Computed values

Formula	System	Method	Remark	Result
reaction RuCp2* → Ru(cyclo[CCHCHCHCH])(Cp)* + H* on Ru(0001) precovered with 5.0 O per nm²	cell cross-section 1.59 nm^2	harmonic transition-state theory on optB88-vdW//rev-vdW-DF2	the same calculation in rev-vdW-DF2 missed its lab check on clean surfaces' barriers; may be too fast, as any rise to the separated fragments isn't counted	log10 k_f(200 °C) in s⁻¹ 9.2; log10 k_f(300 °C) in s⁻¹ 9.8; log10 k_f(400 °C) in s⁻¹ 10.2
the reaction Mo(N(CH3)2)* → Mo* + N(CH3)2* on Mo(111)	-	harmonic transition-state theory on RPBE//rev-vdW-DF2	-	log10 k_f(200 °C) in s⁻¹ -0.5; log10 k_f(300 °C) in s⁻¹ 1.9; log10 k_f(400 °C) in s⁻¹ 3.5; log10 of the reverse reaction rate per site in s⁻¹ at unit coverages and 300 °C 5.5